Within r2SCAN molecular dynamics, the recoil ejection of Br from the surface of hydroxylated monoclinic HfO2(-111), with 2.3 terminal OH and 2.3 bridging OH per nm², then modified (OH replaced by Br: 3.1 per nm²) (kick along the outward normal to the Br atom, which has 2 Br-Hf bonds to the surface and lies 0.29 Å below the highest atom, 1.31 nm² cell at 0 K, one trajectory after a recoil of 6.028 eV) is found to have a force on bromine directed back towards the surface at 14.8 fs of 1.98 eV/Å, a force on bromine directed back towards the surface at 28.3 fs of 2.00 eV/Å, a force on bromine directed back towards the surface at 44.8 fs of 1.64 eV/Å, a force on bromine directed back towards the surface at 62.8 fs of 1.27 eV/Å, a force on bromine directed back towards the surface at 83.8 fs of 0.94 eV/Å and a force on bromine directed back towards the surface at 106.3 fs of 0.68 eV/Å.